DD-PBE0 on HSE06 geometries predicts that a complex of a Ti-for-Hf substitution and an Y-for-Hf substitution in tetragonal hafnium silicate (HfSiO4) (I41/amd) (charge 0, spin 1/2, about C1 symmetry, nucleus: Si with 4 O at 1.61 to 1.67 Å, 3.22 Å from the atom with the most spin) (remark: the isotropic part lacks core polarization) has a Fermi-contact hyperfine coupling a for silicon-29 of 15.6 MHz and a ²⁹Si dipolar hyperfine coupling T (A∥ = a_iso + 2T) of -0.68 MHz. r2SCAN on HSE06 geometries gives a complex of a Si-for-Al substitution and a Si-for-Al substitution in α-alumina (R-3c) (charge +1, spin 1/2, about C1 symmetry, nucleus: Si with 3 O at 1.70 to 1.73 Å, part of the defect and with the most spin) (remark: this charge is never the stable one; the isotropic part lacks core polarization) a Fermi-contact hyperfine coupling a for silicon-29 of -2349 MHz and a ²⁹Si dipolar hyperfine coupling T (A∥ = a_iso + 2T) of -49.7 MHz. r2SCAN on HSE06 geometries predicts that a complex of a C-for-Si substitution and a Hf-for-Si substitution in quartz (silica) (P3221) (charge +1, spin 1/2, about C1 symmetry, nucleus: Si with 4 O at 1.59 to 1.68 Å, 1.68 Å from the atom with the most spin) (remark: the isotropic part lacks core polarization) has a Fermi-contact hyperfine coupling a for silicon-29 of 39.5 MHz and a ²⁹Si dipolar hyperfine coupling T (A∥ = a_iso + 2T) of -0.75 MHz. PBEsol on HSE06 geometries predicts that a Mo-for-Si substitution in 3C-silicon carbide (3C polytype, charge 0, spin 1, about Td symmetry, nucleus: Si with 4 C at 1.89 Å, 4.36 Å from the atom with the most spin, mean of 6 alike) (remark: the isotropic part lacks core polarization) has a Fermi-contact hyperfine coupling a for silicon-29 of -1.19 MHz and a ²⁹Si dipolar hyperfine coupling T (A∥ = a_iso + 2T) of -0.17 MHz. HSE gives interstitial H in ZrSiO4 (I41/amd) (charge 0, spin 1/2, about C1 symmetry, nucleus: Si with 4 O at 1.60 to 1.69 Å, 3.87 Å from the atom with the most spin) (remark: this charge is never the stable one; the isotropic part lacks core polarization) a Fermi-contact hyperfine coupling a for silicon-29 of -6.74 MHz and a ²⁹Si dipolar hyperfine coupling T (A∥ = a_iso + 2T) of -0.51 MHz. r2SCAN on HSE06 geometries gives Au on Si's site next to In on Si's site in diamond cubic Si (Fd-3m) (charge 0, spin 1, about C3v symmetry, nucleus: Si with 4 Si at 2.35 to 2.36 Å, 5.72 Å from the atom with the most spin, mean of 3 alike) (remark: the ground state is unsure; the isotropic part lacks core polarization) a Fermi-contact hyperfine coupling a for silicon-29 of -6.72 MHz and a ²⁹Si dipolar hyperfine coupling T (A∥ = a_iso + 2T) of -1.50 MHz. HSE gives a Pd-for-Si substitution in zinc-blende SiGe (F-43m) (an ordered alloy, charge -1, spin 1/2, about C1 symmetry, nucleus: Si with 4 Ge at 2.40 to 2.41 Å, 3.99 Å from the atom with the most spin, mean of 2 alike) (remark: not the lowest state that a search found; the ground state is unsure; sensitive to the k-mesh; rough, as it's sensitive to the k-mesh; the isotropic part lacks core polarization) a Fermi-contact hyperfine coupling a for silicon-29 of -23.1 MHz and a ²⁹Si dipolar hyperfine coupling T (A∥ = a_iso + 2T) of -3.04 MHz. HSE predicts that a Pd-for-Si substitution in beta-silicon nitride (charge -2, spin 1, about Cs symmetry, nucleus: Si with 4 N at 1.64 to 1.77 Å, 2.95 Å from the atom with the most spin, mean of 2 alike) (remark: the isotropic part lacks core polarization) has a Fermi-contact hyperfine coupling a for silicon-29 of -2.57 MHz and a ²⁹Si dipolar hyperfine coupling T (A∥ = a_iso + 2T) of -0.54 MHz. PBEsol on HSE06 geometries gives N on O's site next to N on O's site in Si2N2O (Cmc21) (charge -1, spin 1/2, about Cs symmetry, nucleus: Si with 1 O at 1.62 Å and 3 N at 1.72 to 1.73 Å, 3.14 Å from the atom with the most spin, mean of 2 alike) (remark: this charge is never the stable one; the isotropic part lacks core polarization) a Fermi-contact hyperfine coupling a for silicon-29 of 1.32 MHz and a ²⁹Si dipolar hyperfine coupling T (A∥ = a_iso + 2T) of -0.33 MHz. PBEsol on HSE06 geometries predicts that a complex of a Si-for-B substitution and a Si-for-B substitution in h-boron nitride (P63/mmc) (at the measured lattice, charge +1, spin 1/2, about C1 symmetry, nucleus: Si with 3 N at 1.69 to 1.71 Å, part of the defect and with the most spin) (remark: the isotropic part lacks core polarization) has a Fermi-contact hyperfine coupling a for silicon-29 of -822 MHz and a ²⁹Si dipolar hyperfine coupling T (A∥ = a_iso + 2T) of -57.0 MHz. r2SCAN on HSE06 geometries gives a complex of a Mg-for-Hf substitution and a Si-for-Hf substitution in orthorhombic hafnium oxide (HfO2) (Pca21) (charge -3, spin 1/2, about C1 symmetry, nucleus: Si with 3 O at 1.67 to 1.70 Å, part of the defect and with the most spin) (remark: the electron may be partly the host's own; the isotropic part lacks core polarization) a Fermi-contact hyperfine coupling a for silicon-29 of -1601 MHz and a ²⁹Si dipolar hyperfine coupling T (A∥ = a_iso + 2T) of -59.7 MHz.